r2SCAN + SOC predicts that electrons in Al2SbAs (space group I-42d) has a S at carrier concentration 1e+18 cm⁻³ and T = 600 K of -570 uV/K, a S at carrier concentration 1e+19 cm⁻³ and T = 600 K of -373 uV/K, a S at carrier concentration 1e+20 cm⁻³ and T = 600 K of -187 uV/K and a S at carrier concentration 1e+21 cm⁻³ and T = 600 K of -65 uV/K.
r2SCAN+U predicts that V(PO₄)F (space group C2/c) (T/K = 600) has a lattice thermal conductivity κ_L of 4.6 W/(m·K), a κ_lat without phonon-isotope scattering of 4.6 W/(m·K), a polycrystalline lattice thermal conductivity (100 nm grain size) of 3.9 W/(m·K), a thermal diffusivity of the lattice of 1.5 mm²/s, a constant-volume heat capacity of 3.12 MJ/(m³ K) and an anharmonic phonon linewidth as a percentage of phonon frequency (weighted by heat capacity) of 3.3.
r2SCAN meta-GGA gives pyrochlore Lu2Ge2O7 (space group Fd-3m) a Lu phonon band center of 125 cm^-1, a Ge phonon band center of 288 cm^-1 and an O phonon band center of 487 cm^-1.
r2SCAN + SOC gives holes in Sr₄OF₆ (space group P4₂/nmc) (remark: The holes are so heavy that they may hop rather than move in bands, which the calculation assumes) a S at carrier concentration 1e+18 cm⁻³ and T = 900 K of 888 uV/K, a S at carrier concentration 1e+19 cm⁻³ and T = 900 K of 690 uV/K, a S at carrier concentration 1e+20 cm⁻³ and T = 900 K of 491 uV/K and a S at carrier concentration 1e+21 cm⁻³ and T = 900 K of 290 uV/K.
r2SCAN + SOC predicts that conduction-band electrons in hexagonal Ge₂Sb₂Te₅ (space group P-3m1) (remark: The undoped crystal's own electrons and holes change the coefficient by 10 μV/K or more up to 10¹⁹ per cm³ at 300 K, up to 10²⁰ at 600 K and up to 10²¹ at 900 K, and the second set's often at heavier doping and lower temperature too. Those values, of which some even have their sign reversed, hang on the gap, and on giving electrons and holes the same relaxation time. r2SCAN usually makes a gap too narrow. HSE06 gives these bands a gap of 0.09 eV) has a S at carrier concentration 1e+18 cm⁻³ and T = 300 K of 50 uV/K, a S at carrier concentration 1e+19 cm⁻³ and T = 300 K of -80 uV/K, a S at carrier concentration 1e+20 cm⁻³ and T = 300 K of -165 uV/K and a S at carrier concentration 1e+21 cm⁻³ and T = 300 K of -40 uV/K.
r2SCAN meta-GGA predicts that Y₃O₄Cl (space group Cmcm) (T/K = 600) has a frequency at 50% cumulative lattice thermal conductivity for 100 nm grains of 130 cm^-1 and a frequency at 90% cumulative lattice thermal conductivity for 100 nm grains of 422 cm^-1.
r2SCAN meta-GGA gives Cu₂CdSiTe₂Se₂ (space group Fmm2) a Frohlich mass (hole) of 0.53 mₑ and a m_e* (Fröhlich model) of 0.11 mₑ.
r2SCAN+U predicts that CaMo2O4 (space group Pmmn) has a highest lattice vibrational frequency of 621 cm^-1, a frequency of the uppermost LO branch as q → 0 of 620 cm^-1, a first moment of the normalized phonon density of states of 342 cm^-1, a T_D derived from the average phonon frequency of 655 K, a largest phonon band gap of 13 cm^-1 and a zero-point energy of 63.5 meV atom⁻¹.
HSE06 + SOC predicts that conduction-band electrons in copper aluminum tin selenide (CuAlSnSe₄) (space group I-4) has a S at carrier concentration 1e+18 cm⁻³ and T = 900 K of -552 uV/K, a S at carrier concentration 1e+19 cm⁻³ and T = 900 K of -362 uV/K, a S at carrier concentration 1e+20 cm⁻³ and T = 900 K of -212 uV/K and a S at carrier concentration 1e+21 cm⁻³ and T = 900 K of -99 uV/K.
r2SCAN meta-GGA predicts that KZn₄AsP₂ (space group R-3m) (T/K = 300) has a median speed of the phonons responsible for heat conduction along the easiest heat-flow direction of 1.7 km/s and a median relaxation time of heat-carrying phonons along the highest-κ direction of 2.6 ps.
r2SCAN meta-GGA gives HoNiSb (space group F-43m) (at 300 K) a cutoff frequency for 50% of the phonon heat transport of 71 cm^-1 and a cutoff frequency for 90% of the phonon heat transport of 145 cm^-1.
r2SCAN+U+rVV10 predicts that cesium manganese chloride (Cs₄Mn₃Cl₁₀) (space group I4/mmm) has a Cs phonon band center of 61 cm^-1, a Mn phonon band center of 146 cm^-1 and a Cl phonon band center of 144 cm^-1.
r2SCAN meta-GGA predicts that double perovskite Sr₂LaBiO₆ has a root-mean-square displacement of Sr along one axis at 298 K of 0.095 Å, a root-mean-square displacement of La along one axis at 298 K of 0.075 Å, a root-mean-square displacement of Bi along one axis at 298 K of 0.060 Å and a root-mean-square displacement of O along one axis at 298 K of 0.105 Å.
r2SCAN meta-GGA gives cesium gallium hydride (CsGaH₄) (space group Pnma) a vibrational free energy F_vib at T = 50 K of 126 meV atom⁻¹, a vibrational free energy F_vib at T = 100 K of 122 meV atom⁻¹, a vibrational free energy F_vib at T = 200 K of 106 meV atom⁻¹, a vibrational free energy F_vib at T = 298 K of 85 meV atom⁻¹, a vibrational free energy F_vib at T = 600 K of -8 meV atom⁻¹ and a vibrational free energy F_vib at T = 1000 K of -177 meV atom⁻¹.
r2SCAN + SOC gives holmium silver telluride (HoAgTe₂) (space group P-42₁m) (remark: The undoped crystal's own electrons and holes change the coefficient by 10 μV/K or more up to 10¹⁸ per cm³ at 900 K, and the second set's often at heavier doping and lower temperature too. Those values hang on the gap, and on giving electrons and holes the same relaxation time. r2SCAN usually makes a gap too narrow. In the DFT code and without spin-orbit coupling, HSE06 gives these bands a gap of 1.42 eV) a S_undoped(600 K) with DOS scattering of 455 uV/K and a S_undoped(900 K) with DOS scattering of 270 uV/K.
HSE06 + SOC predicts that strontium calcium zinc antimonide (SrCaZnSb₂) (space group Cmc2₁) has an intrinsic carrier concentration n_i at room temperature of 1.7e+15 cm^-3, an intrinsic carrier concentration n_i at T = 600 K of 2.9e+17 cm^-3 and an intrinsic carrier concentration n_i at T = 900 K of 2.2e+18 cm^-3.